{"compound": "amorphous SiO₂ with 4.1 F atoms/nm²", "system": "N atom (bonded to C and N) of intact adsorbed 1,2,4-triazole, surface coverage 0.69 nm⁻²", "method": "r²SCAN ΔSCF on r²SCAN+rVV10 geometries", "remark": "not checked against measurements; one small patch, and a learned potential made the glass; the surface is metastable, as it has a lower form", "core-level N 1s binding-energy shift (relative to N bonded to C and N in gaseous triazole) [eV]": 0.93, "initial-state part of the N 1s shift (relative to N bonded to C and N in gaseous triazole) [eV]": 1.66, "final-state (screening) part of the N 1s shift (relative to N bonded to C and N in gaseous triazole) [eV]": -0.73}
{"compound": "Al(CH3CH(CH2)CH3)2(dmap) adsorbed on Al/Cu-terminated θ-CuAl2(101)", "system": "dmap: 1-dimethylamino-2-propoxide", "method": "rev-vdW-DF2", "zero-point energy change on adsorption [eV]": 0.03, "net Bader charge on the adsorbate [e]": -0.25, "work function change on adsorption (one adsorbate per 1.88 nm²) [eV]": -1.16, "highest harmonic wavenumber of the adsorbate [cm-1]": 3047}
{"compound": "surface reaction IrO(CH₂CHCH₂)_ads → IrO_ads + CH₂CHCH₂_ads over Ir(100)", "method": "rev-vdW-DF2", "remark": "this method puts whole depositions too far uphill", "reaction energy (each species adsorbed separately) [eV]": -1.02}
{"compound": "corundum (Al₂O₃)", "system": "Li_{Al} center, net magnetization 1 μB (q = -1), 0 μB (q = -2)", "method": "DD-r²SCAN", "remark": "such values missed their lab check", "emission width at 0 K (electron capture at charge -1) [eV]": 0.84, "emission width at 0 K (hole capture at charge -2) [eV]": 0.70}
{"compound": "In-Zn-O in the amorphous phase (In:Zn at. ratio 1:3)", "system": "Zn atom (bonded to 4 O; 3.79 Å from the defect) (the higher in shift of 2 such) at an O vacancy with one H 3.4 Å away (charge -1; as H on metal; the missing O was bonded to 4 Zn; the metals nearest to the vacant site are In at 1.8 Å, Zn at 1.9 Å, Zn at 1.9 Å, Zn at 2.7 Å and Zn at 3.1 Å)", "method": "DFT-r2SCAN", "remark": "not checked against measurements; a learned potential made the glass; it may ionize in a larger cell; metals trap two of the electrons, and in HSE06 such forms are almost never as stable as charge +1; without the cell's charged background, about 0.2 eV higher per unit of positive charge; with the core hole its sign may differ", "initial-state Zn 1s binding-energy shift (relative to its element's mean in the defect-free film) [eV]": -0.02, "initial-state Zn 1s binding-energy shift (relative to the same atom without the defect) [eV]": 0.10}
{"compound": "the reaction Pt(acac)2(g) + 3/4 (CH3)3CNH2(g) → Pt(s) + 7/4 Hacac(g) + 3/4 CH3C(CH2)NH2(g) + 3/4 C2H4(g) + 1/2 CO(g)", "system": "Hacac: acetylacetone (enol), acac: acetylacetonate", "method": "ωB97M(2) with measured sublimation enthalpies", "remark": "the same calculation in ωB97M-V missed its lab check", "reaction enthalpy at 298 K [eV]": 0.41}
{"compound": "wurtzite-structure ZnO containing 25 at.% lithium and 25 at.% gallium relative to total cations", "system": "unstressed, disorder represented by a single Zn₂₄Li₁₂Ga₁₂O₄₈ quasirandom cell", "method": "HSE06 on r²SCAN+rVV10 geometries", "remark": "this method missed its lab check", "theoretical band gap (counting any defect levels) [eV]": 2.24}
{"compound": "β-Si3N4(0001) with 6.0 NH2 and 6.0 NH per nm²", "system": "band of the bend of NH bonded to two Si (mixed with the rock of NH2 bonded to Si; the lower in wavenumber of 2 such; one mode per cell) at the reacting site before the step N-MoF5* + N2H4 → N-MoF4(NHNH2)* + HF (earlier: MoF6 binds at N-H and loses F as HF; one surface proton had also moved), 1.5 nm² cell", "method": "rev-vdW-DF2", "remark": "not checked against measurements", "infrared intensity (per cell, field normal to the surface) [km/mol]": 0.1}
{"compound": "HCOOH* → HCO* + OH* on Ru(0001) precovered with 5.9 O atoms/nm²", "system": "supercell area of 1.02 nm²", "method": "RPBE//rev-vdW-DF2", "remark": "the barrier may be too high, as the path starts above the reactants' lowest state; any barrier to entering the layer is left out", "energy of the transition state relative to the gas-phase reactant [eV]": 0.90}
{"compound": "gas-phase abstraction by atomic O from Ni(tmeda)Cl₂, giving Ni(CH₃N(CH₂)CH₂CH₂N(CH₃)CH₃)Cl₂ and OH", "system": "tmeda: tetramethylethylenediamine", "method": "ωB97M-V//ωB97X-D3(BJ)", "remark": "this method missed its lab check on transition metals' reaction enthalpies; spin-contaminated", "reaction enthalpy at 298 K [kJ/mol]": -74.5, "Gibbs energy of reaction at 100 °C and 1 bar [kJ/mol]": -83.1, "Gibbs energy of reaction at 200 °C and 1 bar [kJ/mol]": -85.4, "Gibbs energy of reaction at 300 °C and 1 bar [kJ/mol]": -87.7, "Gibbs energy of reaction at 400 °C and 1 bar [kJ/mol]": -90.1}
{"compound": "H* on I-precovered, Si-terminated tetragonal WSi₂(112) (5.6 I/nm²)", "system": "supercell area of 1.24 nm²", "method": "optB88-vdW//rev-vdW-DF2", "remark": "the same calculation in rev-vdW-DF2 missed its lab check on clean surfaces; the surface itself rearranges; the layer has a lower arrangement that the search missed; may include a further rebuilding of the surface", "formation energy (against H2(g)) [eV]": -0.19, "change in adsorption energy from the clean surface (positive if weaker) [eV]": 0.39}
{"compound": "aqueous reaction GeF₃-OSi(OH)₃ + HCl (Ge–O cleavage, Ge silicate cluster model)", "system": "3 more waters included explicitly, 1 mol dm⁻³ etchant with its components already associated, proceeds associatively", "method": "ωB97M-V/SMD//B3LYP-D4", "remark": "this method missed its lab check", "electronic energy of the reactant complex relative to the separated reactants [kJ/mol]": -46.8, "electronic energy of the first intermediate relative to the separated reactants (adduct) [kJ/mol]": -106.0, "electronic energy of the second transition state relative to the separated reactants (Ge-O forms) [kJ/mol]": -89.9, "electronic energy of the second intermediate relative to the separated reactants (adduct) [kJ/mol]": -107.4, "electronic energy of the third transition state relative to the separated reactants (H transfer) [kJ/mol]": -101.7, "electronic energy of the third intermediate relative to the separated reactants (adduct) [kJ/mol]": -103.7}